{"compound": "Ta (tantalum)", "space_group": "Im3̄m", "system": "constant hydrostatic P = 4 GPa, tension ∥ [111], other σ_ij relaxed, σ and ε referenced to the state under P alone", "method": "r2SCAN meta-GGA", "remark": "the structure may change to another form before the highest stress", "lateral strain ε_lat normal to the plane containing the load axis and [11̄0] at 9.4% longitudinal tensile strain [%]": -3.2, "lateral strain ε_lat normal to the plane containing the load axis and [11̄0] at 10% longitudinal tensile strain [%]": -3.4, "lateral strain ε_lat normal to the plane containing the load axis and [11̄0] at 12.5% longitudinal tensile strain [%]": -4.2, "lateral strain ε_lat normal to the plane containing the load axis and [11̄0] at 15% longitudinal tensile strain [%]": -4.8, "lateral strain ε_lat normal to the plane containing the load axis and [11̄0] at 17.5% longitudinal tensile strain [%]": -5.3, "lateral strain ε_lat normal to the plane containing the load axis and [11̄0] at 20% longitudinal tensile strain [%]": -5.8}
{"compound": "NiAl", "space_group": "Pm-3m", "system": "in tension along [100], other stresses relaxed", "method": "r2SCAN meta-GGA", "lateral strain in the [010] direction at 15% elongation [%]": -5.5, "lateral strain in the [010] direction at 17.5% elongation [%]": -6.3, "lateral strain in the [010] direction at 20% elongation [%]": -7.1, "lateral strain in the [010] direction at 22.5% elongation [%]": -7.9, "lateral strain in the [010] direction at 25% elongation [%]": -8.5, "lateral strain in the [010] direction at 27.5% elongation [%]": -9.1}
{"compound": "MgO (magnesium oxide)", "space_group": "Fm3̄m", "system": "tensile loading in the [111] direction, uniaxial stress state", "method": "r2SCAN meta-GGA", "lateral strain ε_lat normal to the plane containing the load axis and [11̄0] at 1% longitudinal tensile strain [%]": -0.1, "lateral strain ε_lat normal to the plane containing the load axis and [11̄0] at 2.5% longitudinal tensile strain [%]": -0.3, "lateral strain ε_lat normal to the plane containing the load axis and [11̄0] at 5% longitudinal tensile strain [%]": -0.5, "lateral strain ε_lat normal to the plane containing the load axis and [11̄0] at 7.5% longitudinal tensile strain [%]": -0.7, "lateral strain ε_lat normal to the plane containing the load axis and [11̄0] at 10% longitudinal tensile strain [%]": -0.8, "lateral strain ε_lat normal to the plane containing the load axis and [11̄0] at 12.5% longitudinal tensile strain [%]": -0.8}
{"compound": "LiTaO3", "space_group": "R3c", "system": "LiNbO3-type structure, in tension along [10-11], other stresses relaxed", "method": "r2SCAN meta-GGA", "lateral strain ε_lat normal to the plane containing the load axis and [1̄21̄0] at 1% longitudinal tensile strain [%]": -0.2, "lateral strain ε_lat normal to the plane containing the load axis and [1̄21̄0] at 2.5% longitudinal tensile strain [%]": -0.5, "lateral strain ε_lat normal to the plane containing the load axis and [1̄21̄0] at 5% longitudinal tensile strain [%]": -0.9, "lateral strain ε_lat normal to the plane containing the load axis and [1̄21̄0] at 7.5% longitudinal tensile strain [%]": -1.2, "lateral strain ε_lat normal to the plane containing the load axis and [1̄21̄0] at 8.8% longitudinal tensile strain [%]": -1.0, "lateral strain ε_lat normal to the plane containing the load axis and [1̄21̄0] at 10% longitudinal tensile strain [%]": -0.9}
{"compound": "Si (silicon)", "space_group": "Fd3̄m", "system": "ordered alloy with B substituting for 1 of 32 Si atoms, electrically neutral I4̄3m cell of Si₃₁B, tensile test along [111], fully relaxed apart from the imposed strain", "method": "r2SCAN meta-GGA", "remark": "past the peak, where the crystal may have given way", "lateral strain in the [11̄0] direction at 17.2% elongation [%]": -1.6}
{"compound": "WSi₂ (tungsten disilicide)", "space_group": "I4/mmm", "system": "C11b-type structure, compressive loading in the [001] direction, uniaxial stress state", "method": "r2SCAN meta-GGA", "remark": "past the first instability in r2SCAN", "lateral strain in the [100] direction at 18% axial compression [%]": 5.7, "lateral strain in the [100] direction at 20% axial compression [%]": 6.7, "lateral strain in the [100] direction at 22% axial compression [%]": 7.3, "lateral strain in the [100] direction at 24% axial compression [%]": 8.0, "lateral strain in the [100] direction at 26% axial compression [%]": 8.9, "lateral strain in the [100] direction at 28% axial compression [%]": 9.9}
{"compound": "MoSi₂ (molybdenum disilicide)", "space_group": "I4/mmm", "system": "C11b-type structure, compressive loading in the [110] direction, uniaxial stress state", "method": "r2SCAN meta-GGA", "lateral strain in the [001] direction at 0.8% axial compression [%]": 0.1, "lateral strain in the [001] direction at 2% axial compression [%]": 0.3, "lateral strain in the [001] direction at 4% axial compression [%]": 0.8, "lateral strain in the [001] direction at 6% axial compression [%]": 1.3, "lateral strain in the [001] direction at 8% axial compression [%]": 1.9, "lateral strain in the [001] direction at 10% axial compression [%]": 2.7}
{"compound": "CoAl (cobalt aluminide)", "space_group": "Pm3̄m", "system": "tensile loading in the [111] direction, uniaxial stress state", "method": "r2SCAN meta-GGA", "remark": "run without spin, though a magnetic state lies lower at the highest stress", "lateral strain in the [11̄0] direction at 30% elongation [%]": -5.3, "lateral strain in the [11̄0] direction at 32.5% elongation [%]": -5.7}
{"compound": "Ir (iridium)", "space_group": "Fm3̄m", "system": "constant hydrostatic P = 4 GPa, tension ∥ [111], other σ_ij relaxed, σ and ε referenced to the state under P alone", "method": "r2SCAN meta-GGA", "remark": "past the first instability in r2SCAN", "lateral strain ε_lat normal to the plane containing the load axis and [11̄0] at 10% longitudinal tensile strain [%]": -1.5, "lateral strain ε_lat normal to the plane containing the load axis and [11̄0] at 12.5% longitudinal tensile strain [%]": -1.9, "lateral strain ε_lat normal to the plane containing the load axis and [11̄0] at 15% longitudinal tensile strain [%]": -2.2, "lateral strain ε_lat normal to the plane containing the load axis and [11̄0] at 17.5% longitudinal tensile strain [%]": -2.6, "lateral strain ε_lat normal to the plane containing the load axis and [11̄0] at 20% longitudinal tensile strain [%]": -2.9, "lateral strain ε_lat normal to the plane containing the load axis and [11̄0] at 22.5% longitudinal tensile strain [%]": -3.1}
{"compound": "Ga₂O₃ (gallium oxide)", "space_group": "C2/m", "system": "β-Ga2O3 type, a > c > b, monoclinic angle 104°, [100] tension, other stress components relaxed", "method": "r2SCAN meta-GGA", "lateral strain ε_lat normal to the plane containing the load axis and [010] at 1% longitudinal tensile strain [%]": -0.3, "lateral strain ε_lat normal to the plane containing the load axis and [010] at 2.5% longitudinal tensile strain [%]": -0.8, "lateral strain ε_lat normal to the plane containing the load axis and [010] at 5% longitudinal tensile strain [%]": -1.5, "lateral strain ε_lat normal to the plane containing the load axis and [010] at 7.5% longitudinal tensile strain [%]": -2.1, "lateral strain ε_lat normal to the plane containing the load axis and [010] at 8.8% longitudinal tensile strain [%]": -2.3, "lateral strain ε_lat normal to the plane containing the load axis and [010] at 10% longitudinal tensile strain [%]": -2.5}
{"compound": "Al (aluminum)", "space_group": "Fm3̄m", "system": "constant hydrostatic P = 4 GPa, tension ∥ [111], other σ_ij relaxed, σ and ε referenced to the state under P alone", "method": "r2SCAN meta-GGA", "lateral strain ε_lat normal to the plane containing the load axis and [11̄0] at 15% longitudinal tensile strain [%]": -2.6}
{"compound": "RuAl (ruthenium aluminide)", "space_group": "Pm3̄m", "system": "under [100] uniaxial compressive stress", "method": "r2SCAN meta-GGA", "lateral strain normal to both the load axis and [010] at 0.8% axial compression [%]": 0.3, "lateral strain normal to both the load axis and [010] at 2% axial compression [%]": 0.6, "lateral strain normal to both the load axis and [010] at 4% axial compression [%]": 1.3, "lateral strain normal to both the load axis and [010] at 6% axial compression [%]": 2.0, "lateral strain normal to both the load axis and [010] at 8% axial compression [%]": 2.7, "lateral strain normal to both the load axis and [010] at 10% axial compression [%]": 3.4}
{"compound": "Mo", "space_group": "Im-3m", "system": "in tension along [221], other stresses relaxed", "method": "r2SCAN meta-GGA", "remark": "past the first instability in r2SCAN", "lateral strain in the [11̄0] direction at 22.5% elongation [%]": -4.8, "lateral strain in the [11̄0] direction at 25% elongation [%]": -5.1, "lateral strain in the [11̄0] direction at 27.5% elongation [%]": -5.5}
{"compound": "CoSi2", "space_group": "Fm-3m", "system": "fluorite-type structure, in tension along [111], other stresses relaxed", "method": "r2SCAN meta-GGA", "remark": "the structure may change to another form before the highest stress", "lateral strain in the [11̄0] direction at 9.4% elongation [%]": -2.8, "lateral strain in the [11̄0] direction at 10% elongation [%]": -3.0, "lateral strain in the [11̄0] direction at 12.5% elongation [%]": -3.5, "lateral strain in the [11̄0] direction at 15% elongation [%]": -3.9, "lateral strain in the [11̄0] direction at 17.5% elongation [%]": -4.3, "lateral strain in the [11̄0] direction at 20% elongation [%]": -4.6}
{"compound": "GaAs (gallium arsenide)", "space_group": "F4̄3m", "system": "ordered alloy with Al substituting for 1 of 4 Ga atoms, electrically neutral P4̄3m cell of Ga₃AlAs₄, tensile test along [111], fully relaxed apart from the imposed strain", "method": "r2SCAN meta-GGA", "lateral strain in the [11̄0] direction at 15% elongation [%]": -1.4, "lateral strain in the [11̄0] direction at 16.2% elongation [%]": -1.5, "lateral strain in the [11̄0] direction at 16.9% elongation [%]": -1.4, "lateral strain in the [11̄0] direction at 17.5% elongation [%]": -1.4}
{"compound": "TiN (titanium nitride)", "space_group": "Fm3̄m", "system": "tensile loading in the [211] direction, uniaxial stress state", "method": "r2SCAN meta-GGA", "lateral strain ε_lat normal to the plane containing the load axis and [011̄] at 1% longitudinal tensile strain [%]": -0.3, "lateral strain ε_lat normal to the plane containing the load axis and [011̄] at 2.5% longitudinal tensile strain [%]": -0.6, "lateral strain ε_lat normal to the plane containing the load axis and [011̄] at 5% longitudinal tensile strain [%]": -1.3, "lateral strain ε_lat normal to the plane containing the load axis and [011̄] at 7.5% longitudinal tensile strain [%]": -1.8, "lateral strain ε_lat normal to the plane containing the load axis and [011̄] at 10% longitudinal tensile strain [%]": -2.3, "lateral strain ε_lat normal to the plane containing the load axis and [011̄] at 12.5% longitudinal tensile strain [%]": -2.7}